Calculated properties

Calculations on Ca2AgMg in #38 with SevenNet-l3i5 (machine-learned potential) yield a frequency of the lowest Γ-point optical mode (negative values denote imaginary frequencies) of 73.65 cm^-1. Calculations on SrReF6 in #148 with HSE06 yield a frequency of the lowest Γ-point optical mode (negative values denote imaginary frequencies) of 19.11 cm^-1. With PBEsol, we obtain for NaBe4As3 in P4/mmm a frequency of the lowest Γ-point optical mode (negative values denote imaginary frequencies) of 63.34 cm^-1. Calculations on RbKAuSb in #11 (at the lattice parameters of RbKAuAs) with PBEsol yield a frequency of the lowest Γ-point optical mode (negative values denote imaginary frequencies) of 42.17 cm^-1.